Computed values

crystal & space group & functional & result \\
\hline
Nb2Te & P4/nmm, No. 129 & r2SCAN+rVV10 & Nb 4d contribution to N(E_F) in states per eV per Nb atom 0.93; Te 5s contribution to N(E_F) in states per eV per Te atom 0.028; Te 5p contribution to N(E_F) in states per eV per Te atom 0.22 \\
Nb2RuPt6 & C2/m, No. 12 & r2SCAN & 4d-projected electron count per Nb site in the occupied bands 4.1; mean energy of the filled niobium 4d states measured from the Fermi level -3.46 eV; 4d-projected electron count per Ru site in the occupied bands 7.3; mean energy of the filled ruthenium 4d states measured from the Fermi level -2.77 eV; 5d-projected electron count per Pt site in the occupied bands 8.9; mean energy of the filled platinum 5d states measured from the Fermi level -3.79 eV \\
Tl2PbMgO6 & R3, No. 146 & r2SCAN with spin–orbit coupling & spin-splitting energy ΔE (VB) 59 meV; conduction-band spin splitting Δ_c 0.00 meV; CB spin-splitting coefficient α 0.07 eV Å \\
ThTa6Cl18 & R-3 & r2SCAN+rVV10 & magnitude of the Ta quadrupole coupling constant 417 MHz; highest NQR transition frequency for Ta 89.4 MHz \\